Relaxed structures from a DFT study of As on Se's site at the Zn core of the 30° Shockley partial in ZnSe (F-43m)

They can include metastable forms and reference structures, such as a clean host or a free molecule. Learned potentials proposed many of the starting structures, and made any amorphous part.

Carriers that the clean core traps (288 Se and 288 Zn atoms, charge +2), relaxed in r2SCAN:
576
Lattice="21.4935 -19.6491 0.9503 20.2659 19.6491 -1.1305 0 0 16.0278" pbc="T T T"
Se 11.011 9.392 -0.543
Zn 27.234 10.238 -0.515
Se 27.234 12.673 -0.473
Se 15.69 6.122 -0.385
Zn 24.95 6.964 -0.41
Se 17.99 9.389 -0.377
Se 24.933 9.405 -0.424
Zn 13.336 10.193 -0.441
Zn 20.304 10.209 -0.372
Se 13.362 12.664 -0.435
Zn 15.693 13.466 -0.359
Zn 22.632 13.494 -0.375
Zn 22.714 3.68 -0.272
Se 22.656 6.126 -0.35
Zn 18.006 6.933 -0.348
Se 20.319 12.664 -0.346
Se 22.68 15.949 -0.296
Zn 18.084 16.761 -0.258
Se 25.235 -0.426 -0.08
Zn 20.579 0.404 -0.108
Zn 27.483 0.46 -0.101
Zn 25.422 -2.882 0.112
Se 30.207 -3.623 0.227
Se 13.912 -6.969 0.33
Zn 30.188 -6.125 0.32
Zn 11.543 -2.89 0.28
Zn 9.288 -6.194 0.534
Se 9.28 -3.765 0.597
Zn 32.561 -2.914 0.576
Se 37.243 -3.718 0.668
Zn 4.728 -2.86 0.777
Se 39.712 -0.427 0.822
Se 32.777 -0.419 0.864
Zn 9.404 0.364 0.945
Zn 37.427 0.415 0.866
Se 4.882 -0.405 0.951
Zn 2.583 0.431 1.001
Se 37.592 2.863 1.064
Zn 5.122 3.691 1.21
Zn 33.086 3.787 1.207
Se 33.068 6.202 1.274
Zn 30.743 0.663 1.405
Se 9.811 2.79 1.356
Zn 7.517 6.919 1.399
Se 30.755 3.028 1.455
Se 12.164 6.064 1.525
Zn 28.408 7.015 1.462
Se 28.405 9.441 1.475
Zn 26.083 13.487 1.546
Zn 12.175 3.576 1.56
Se 26.126 6.151 1.59
Zn 14.485 6.899 1.605
Se 14.495 9.369 1.57
Se 21.464 9.392 1.629
Zn 16.817 10.187 1.623
Zn 23.771 10.219 1.586
Se 16.844 12.651 1.644
Se 23.774 12.666 1.618
Se 16.942 2.851 1.712
Se 23.888 2.853 1.74
Zn 19.247 3.671 1.739
Zn 26.153 3.716 1.661
Se 19.18 6.121 1.661
Zn 21.486 6.943 1.652
Zn 19.165 13.475 1.663
Se 19.221 15.934 1.738
Zn 21.542 16.774 1.719
Se 14.845 -0.431 1.917
Se 21.76 -0.421 1.912
Se 28.703 -0.41 1.927
Zn 17.132 0.406 1.892
Zn 24.046 0.409 1.904
Se 24.269 -16.767 2.12
Zn 19.648 -15.944 2.14
Se 19.615 -3.683 2.074
Se 26.636 -3.673 2.137
Zn 14.971 -2.881 2.121
Zn 21.92 -2.872 2.068
Se 19.706 -13.494 2.211
Se 26.667 -13.5 2.233
Zn 22.027 -12.67 2.193
Se 22.043 -10.214 2.208
Zn 17.415 -9.394 2.246
Zn 24.363 -9.405 2.224
Se 17.379 -6.948 2.217
Se 24.353 -6.943 2.183
Zn 19.687 -6.135 2.168
Zn 26.674 -6.146 2.229
Zn 28.96 -2.895 2.186
Zn 15.124 -12.648 2.296
Se 29.021 -10.251 2.313
Se 15.103 -10.214 2.328
Se 31.357 -6.946 2.344
Zn 12.744 -6.154 2.337
Se 12.691 -3.719 2.285
Zn 31.34 -9.43 2.396
Zn 10.457 -9.412 2.482
Se 10.442 -6.982 2.527
Zn 33.694 -6.176 2.514
Se 33.743 -3.697 2.582
Zn 8.154 -2.927 2.618
Zn 36.097 -2.901 2.675
Se 5.838 -3.718 2.76
Zn 40.873 0.422 2.836
Se 8.305 -0.526 2.858
Se 36.251 -0.435 2.857
Zn 34.003 0.458 2.89
Se 1.404 -0.415 2.977
Zn 6.049 0.415 2.992
Zn 36.484 3.713 3.08
Se 6.288 2.854 3.219
Se 34.158 2.885 3.189
Zn 31.91 7.01 3.294
Zn 8.675 3.546 3.388
Se 8.679 6.049 3.405
Zn 29.552 3.816 3.474
Se 29.588 6.225 3.452
Zn 10.994 6.901 3.509
Se 11.007 9.381 3.462
Zn 27.232 10.233 3.492
Se 27.226 12.667 3.536
Se 13.407 2.822 3.609
Se 15.681 6.106 3.619
Zn 24.951 6.963 3.598
Se 17.986 9.382 3.629
Se 24.931 9.403 3.583
Zn 13.332 10.188 3.564
Zn 20.301 10.204 3.634
Se 13.36 12.661 3.571
Zn 15.691 13.465 3.647
Zn 22.629 13.489 3.632
Se 27.329 2.884 3.669
Zn 15.727 3.648 3.689
Zn 22.717 3.681 3.736
Se 22.657 6.126 3.658
Zn 17.998 6.924 3.657
Se 20.316 12.66 3.661
Se 22.675 15.943 3.709
Se 20.426 2.851 3.754
Zn 18.085 16.762 3.75
Se 11.342 -0.54 3.937
Se 18.3 -0.421 3.907
Se 25.232 -0.426 3.926
Zn 13.605 0.379 3.863
Zn 20.592 0.405 3.904
Zn 27.48 0.459 3.905
Se 20.782 -16.776 4.136
Zn 23.11 -15.942 4.123
Se 16.146 -3.69 4.128
Se 23.11 -3.683 4.086
Zn 18.442 -2.87 4.069
Zn 25.421 -2.884 4.119
Se 23.176 -13.488 4.194
Zn 18.567 -12.666 4.223
Zn 25.503 -12.673 4.226
Se 18.567 -10.217 4.245
Se 25.53 -10.211 4.234
Zn 20.883 -9.401 4.212
Se 20.858 -6.947 4.176
Se 27.864 -6.935 4.248
Zn 16.212 -6.137 4.223
Zn 23.172 -6.141 4.178
Se 30.206 -3.622 4.234
Se 16.249 -13.493 4.288
Zn 13.941 -9.404 4.34
Zn 27.858 -9.411 4.297
Se 13.911 -6.967 4.33
Zn 30.188 -6.123 4.327
Zn 11.529 -2.916 4.321
Se 11.627 -10.213 4.468
Zn 9.274 -6.191 4.551
Se 9.252 -3.765 4.625
Zn 32.56 -2.914 4.583
Se 37.243 -3.719 4.675
Zn 4.722 -2.872 4.787
Se 39.717 -0.426 4.833
Se 4.837 -0.414 4.942
Se 32.775 -0.419 4.87
Zn 37.431 0.414 4.875
Zn 2.554 0.436 4.987
Se 37.594 2.862 5.072
Zn 5.109 3.698 5.207
Zn 33.084 3.787 5.214
Se 33.067 6.203 5.281
Zn 30.741 0.663 5.41
Zn 7.509 6.933 5.371
Se 9.903 2.792 5.451
Se 30.754 3.028 5.461
Se 12.186 6.109 5.533
Zn 28.408 7.014 5.47
Se 28.404 9.439 5.483
Zn 12.21 3.645 5.583
Se 26.126 6.151 5.597
Zn 14.508 6.92 5.611
Se 14.503 9.384 5.576
Se 21.463 9.392 5.636
Zn 16.824 10.196 5.629
Zn 23.77 10.22 5.594
Se 23.776 12.668 5.626
Zn 26.084 13.492 5.554
Se 16.933 2.85 5.713
Se 23.889 2.852 5.748
Zn 19.24 3.667 5.742
Zn 26.154 3.716 5.669
Se 19.177 6.119 5.668
Zn 21.483 6.942 5.659
Se 16.848 12.657 5.651
Zn 19.169 13.479 5.669
Se 19.225 15.938 5.745
Zn 21.547 16.779 5.727
Se 14.809 -0.428 5.895
Se 21.765 -0.422 5.923
Se 28.701 -0.41 5.934
Zn 10.287 0.355 5.867
Zn 17.107 0.403 5.879
Zn 24.05 0.409 5.913
Se 24.26 -16.764 6.122
Zn 19.65 -15.945 6.149
Se 19.616 -3.683 6.083
Se 26.635 -3.674 6.145
Zn 14.975 -2.872 6.125
Zn 21.921 -2.873 6.076
Se 19.707 -13.495 6.22
Se 26.661 -13.494 6.229
Zn 22.028 -12.671 6.202
Se 22.044 -10.215 6.216
Zn 24.364 -9.406 6.234
Se 17.379 -6.949 6.224
Se 24.353 -6.944 6.191
Zn 19.687 -6.135 6.175
Zn 26.674 -6.148 6.24
Zn 28.959 -2.895 6.193
Zn 15.123 -12.647 6.302
Se 15.101 -10.212 6.335
Se 29.019 -10.242 6.309
Zn 17.414 -9.395 6.253
Se 31.357 -6.947 6.35
Zn 12.749 -6.174 6.346
Se 12.704 -3.74 6.295
Zn 31.342 -9.432 6.4
Zn 10.458 -9.422 6.488
Se 10.446 -6.993 6.528
Zn 33.694 -6.177 6.52
Se 33.742 -3.697 6.589
Zn 8.146 -2.882 6.658
Zn 36.096 -2.902 6.681
Se 5.841 -3.712 6.769
Zn 40.886 0.419 6.849
Se 8.201 -0.447 6.861
Se 36.248 -0.435 6.863
Zn 5.972 0.471 6.946
Zn 34 0.459 6.895
Se 1.423 -0.411 6.994
Zn 36.482 3.714 7.086
Se 6.281 2.897 7.213
Se 34.157 2.885 7.195
Zn 31.91 7.011 7.303
Zn 8.661 3.672 7.368
Se 8.667 6.13 7.397
Zn 29.553 3.816 7.481
Se 29.589 6.225 7.46
Zn 11.003 6.915 7.521
Se 11.011 9.392 7.471
Zn 27.234 10.239 7.499
Se 27.234 12.674 7.541
Se 13.443 2.848 7.619
Se 15.69 6.122 7.629
Zn 24.951 6.964 7.604
Se 17.99 9.389 7.637
Se 24.933 9.405 7.59
Zn 13.336 10.193 7.573
Zn 20.304 10.209 7.642
Se 13.362 12.664 7.579
Zn 22.632 13.494 7.639
Se 27.329 2.884 7.677
Zn 15.755 3.67 7.703
Zn 22.714 3.68 7.742
Se 22.656 6.126 7.664
Zn 18.006 6.933 7.666
Se 20.319 12.664 7.668
Zn 15.693 13.466 7.655
Se 22.68 15.949 7.718
Se 20.422 2.85 7.759
Zn 18.084 16.761 7.756
Se 18.282 -0.418 7.905
Se 25.234 -0.426 7.934
Zn 13.712 0.422 7.914
Zn 20.579 0.404 7.906
Zn 27.482 0.46 7.913
Se 11.47 -0.469 7.971
Se 20.786 -16.777 8.144
Zn 23.114 -15.944 8.135
Se 16.142 -3.689 8.134
Se 23.111 -3.682 8.094
Zn 18.438 -2.866 8.076
Zn 25.421 -2.883 8.126
Se 23.181 -13.49 8.203
Zn 18.566 -12.666 8.23
Zn 25.511 -12.681 8.237
Se 25.533 -10.217 8.242
Zn 20.882 -9.401 8.218
Se 20.858 -6.947 8.183
Zn 16.211 -6.136 8.228
Zn 23.171 -6.141 8.185
Se 30.206 -3.623 8.241
Se 16.248 -13.493 8.293
Se 18.567 -10.217 8.251
Zn 13.941 -9.405 8.35
Zn 27.862 -9.424 8.309
Se 13.912 -6.969 8.344
Se 27.866 -6.943 8.256
Zn 30.188 -6.125 8.333
Zn 11.543 -2.89 8.294
Se 11.626 -10.212 8.478
Zn 9.288 -6.194 8.548
Se 9.28 -3.764 8.611
Zn 32.56 -2.914 8.589
Se 37.243 -3.718 8.682
Zn 4.729 -2.86 8.791
Se 39.712 -0.427 8.836
Se 32.777 -0.42 8.878
Zn 37.427 0.415 8.879
Se 4.882 -0.405 8.965
Zn 2.584 0.431 9.015
Zn 9.404 0.364 8.961
Se 37.592 2.863 9.078
Zn 5.122 3.691 9.224
Zn 33.085 3.786 9.221
Se 33.068 6.202 9.288
Zn 30.743 0.663 9.419
Se 9.811 2.79 9.371
Zn 7.517 6.919 9.412
Se 30.755 3.028 9.469
Se 12.164 6.064 9.539
Zn 28.408 7.015 9.476
Se 28.405 9.442 9.489
Zn 12.175 3.576 9.574
Se 26.126 6.151 9.604
Zn 14.485 6.899 9.619
Se 14.495 9.369 9.584
Se 21.464 9.392 9.643
Zn 16.817 10.187 9.637
Zn 23.771 10.219 9.6
Se 23.774 12.666 9.632
Zn 26.083 13.487 9.56
Se 16.942 2.851 9.726
Zn 26.153 3.716 9.675
Se 19.181 6.121 9.675
Zn 21.486 6.943 9.666
Se 16.844 12.651 9.658
Zn 19.165 13.475 9.676
Zn 21.542 16.774 9.733
Se 23.888 2.853 9.754
Zn 19.247 3.671 9.753
Se 19.221 15.934 9.752
Se 14.845 -0.431 9.931
Se 21.76 -0.421 9.926
Se 28.703 -0.41 9.941
Zn 17.132 0.406 9.906
Zn 24.046 0.409 9.918
Se 24.269 -16.767 10.134
Se 19.615 -3.683 10.088
Zn 14.972 -2.881 10.135
Zn 21.92 -2.872 10.082
Zn 19.648 -15.944 10.154
Se 19.706 -13.494 10.225
Se 26.667 -13.5 10.247
Zn 22.027 -12.67 10.207
Se 22.043 -10.214 10.222
Zn 24.363 -9.405 10.238
Se 17.379 -6.948 10.231
Se 24.353 -6.943 10.197
Zn 19.687 -6.135 10.182
Zn 26.674 -6.147 10.243
Se 26.635 -3.673 10.151
Zn 28.96 -2.896 10.2
Zn 15.124 -12.648 10.31
Se 29.021 -10.251 10.327
Se 15.103 -10.214 10.342
Zn 17.415 -9.394 10.26
Se 12.691 -3.719 10.299
Zn 31.34 -9.43 10.41
Se 31.357 -6.946 10.358
Zn 12.744 -6.154 10.351
Zn 10.457 -9.412 10.496
Se 10.443 -6.982 10.541
Zn 33.694 -6.176 10.528
Se 33.742 -3.696 10.596
Zn 8.154 -2.926 10.631
Zn 36.097 -2.901 10.689
Se 5.838 -3.718 10.774
Zn 40.873 0.422 10.85
Se 8.305 -0.526 10.873
Se 36.251 -0.435 10.871
Zn 34.003 0.458 10.903
Se 1.404 -0.415 10.991
Zn 6.05 0.415 11.007
Zn 36.484 3.713 11.094
Se 6.288 2.854 11.233
Se 34.158 2.885 11.203
Zn 31.91 7.01 11.308
Zn 8.675 3.547 11.401
Se 8.679 6.05 11.419
Zn 29.552 3.816 11.488
Se 29.588 6.225 11.466
Zn 10.994 6.901 11.523
Se 11.007 9.381 11.475
Zn 27.232 10.233 11.506
Se 27.226 12.667 11.55
Se 13.407 2.822 11.623
Se 15.681 6.106 11.632
Zn 24.951 6.963 11.612
Se 17.986 9.382 11.643
Se 24.931 9.403 11.597
Zn 13.332 10.188 11.578
Zn 20.301 10.204 11.648
Se 13.36 12.661 11.585
Zn 22.63 13.489 11.646
Se 27.329 2.884 11.683
Zn 15.727 3.648 11.703
Zn 22.717 3.681 11.75
Se 22.657 6.126 11.672
Zn 17.998 6.924 11.67
Se 20.317 12.66 11.674
Zn 15.691 13.465 11.661
Se 22.675 15.943 11.723
Se 20.426 2.851 11.768
Zn 18.085 16.762 11.764
Se 11.342 -0.54 11.95
Se 18.3 -0.421 11.921
Se 25.232 -0.426 11.94
Zn 13.605 0.38 11.877
Zn 20.592 0.405 11.918
Zn 27.481 0.459 11.919
Se 20.782 -16.776 12.15
Zn 23.11 -15.942 12.136
Se 16.146 -3.69 12.143
Se 23.11 -3.683 12.1
Zn 18.442 -2.87 12.083
Zn 25.421 -2.884 12.133
Se 23.176 -13.488 12.208
Zn 18.567 -12.666 12.237
Zn 25.503 -12.673 12.24
Se 25.53 -10.211 12.248
Zn 20.883 -9.401 12.226
Se 20.858 -6.947 12.19
Zn 16.212 -6.137 12.237
Zn 23.172 -6.142 12.192
Se 30.207 -3.622 12.248
Se 16.249 -13.493 12.302
Se 18.567 -10.217 12.259
Zn 27.858 -9.411 12.311
Se 13.911 -6.967 12.344
Se 27.865 -6.935 12.262
Zn 30.188 -6.122 12.341
Zn 11.529 -2.915 12.335
Zn 13.941 -9.404 12.354
Se 11.627 -10.213 12.482
Zn 9.274 -6.19 12.565
Se 9.252 -3.764 12.638
Zn 32.56 -2.914 12.597
Se 37.243 -3.718 12.689
Zn 4.722 -2.872 12.801
Se 39.718 -0.426 12.847
Se 32.776 -0.419 12.884
Zn 37.432 0.414 12.889
Se 4.837 -0.414 12.956
Zn 2.554 0.436 13.001
Se 37.594 2.862 13.086
Zn 5.108 3.698 13.221
Zn 33.085 3.787 13.228
Se 33.067 6.203 13.295
Zn 30.742 0.663 13.424
Zn 7.509 6.934 13.385
Se 9.903 2.792 13.465
Se 30.755 3.028 13.475
Se 12.187 6.109 13.547
Zn 28.408 7.013 13.484
Se 28.404 9.439 13.497
Zn 12.21 3.645 13.597
Se 26.126 6.151 13.611
Zn 14.508 6.92 13.625
Se 14.503 9.385 13.59
Se 21.463 9.392 13.65
Zn 16.825 10.196 13.643
Zn 23.77 10.22 13.608
Se 23.776 12.668 13.64
Zn 26.084 13.492 13.568
Se 16.933 2.85 13.727
Zn 26.154 3.716 13.682
Se 19.177 6.119 13.681
Zn 21.483 6.942 13.673
Se 16.848 12.658 13.664
Zn 19.169 13.479 13.683
Zn 21.547 16.779 13.741
Se 23.889 2.852 13.762
Zn 19.24 3.667 13.756
Se 19.226 15.938 13.759
Se 14.809 -0.429 13.908
Se 21.765 -0.422 13.937
Se 28.702 -0.41 13.948
Zn 10.287 0.355 13.879
Zn 17.106 0.403 13.893
Zn 24.05 0.409 13.927
Se 24.26 -16.764 14.136
Se 19.616 -3.683 14.097
Zn 14.974 -2.872 14.138
Zn 21.921 -2.873 14.09
Zn 19.65 -15.945 14.163
Se 19.707 -13.495 14.234
Se 26.661 -13.494 14.243
Zn 22.029 -12.671 14.216
Se 22.044 -10.215 14.23
Zn 24.364 -9.406 14.248
Se 17.379 -6.949 14.238
Se 24.354 -6.943 14.205
Zn 19.687 -6.135 14.19
Se 26.635 -3.674 14.159
Zn 28.959 -2.895 14.207
Zn 15.123 -12.647 14.316
Se 15.101 -10.212 14.349
Se 29.019 -10.241 14.323
Zn 17.414 -9.395 14.267
Zn 26.674 -6.148 14.254
Se 12.704 -3.74 14.309
Zn 31.342 -9.432 14.414
Se 31.357 -6.947 14.364
Zn 12.749 -6.174 14.36
Zn 10.458 -9.422 14.501
Se 10.446 -6.993 14.542
Zn 33.694 -6.177 14.534
Se 33.742 -3.697 14.603
Zn 8.146 -2.881 14.671
Zn 36.097 -2.902 14.695
Se 5.841 -3.712 14.783
Se 8.2 -0.447 14.873
Se 36.249 -0.435 14.877
Zn 40.886 0.419 14.863
Zn 34.001 0.459 14.909
Se 1.423 -0.411 15.008
Zn 5.972 0.471 14.959
Zn 36.483 3.714 15.1
Se 6.281 2.897 15.226
Se 34.158 2.885 15.209
Zn 31.91 7.011 15.317
Zn 8.661 3.672 15.381
Se 8.667 6.13 15.411
Zn 29.553 3.816 15.495
Se 29.589 6.225 15.474
Zn 11.003 6.915 15.535
Se 13.443 2.848 15.632
Se 27.33 2.885 15.691
Zn 15.755 3.669 15.717
Se 20.422 2.85 15.773
Se 18.282 -0.418 15.918
Zn 13.711 0.422 15.927
Se 11.47 -0.469 15.983
Zn 23.114 -15.944 16.148
Se 16.142 -3.689 16.148
Se 23.111 -3.682 16.108
Zn 18.438 -2.866 16.09
Se 20.786 -16.777 16.159
Se 23.181 -13.489 16.217
Zn 18.566 -12.666 16.244
Zn 20.882 -9.401 16.232
Se 20.858 -6.947 16.197
Zn 16.211 -6.136 16.242
Zn 23.171 -6.141 16.199
Se 16.248 -13.493 16.307
Zn 25.512 -12.681 16.251
Se 18.567 -10.217 16.265
Se 25.533 -10.217 16.256
Zn 27.862 -9.424 16.323
Se 27.866 -6.943 16.27
Zn 13.941 -9.405 16.364
Se 11.626 -10.212 16.492
